DFT results

r2SCAN gives MgIr5Zn2B2 (space group Cmmm) a density of 14.44 g/cm³, an energy above competing phases of 35 meV/atom, a cohesive energy of 5.63 eV/atom and a states at Fermi level of 0.37 per eV per atom.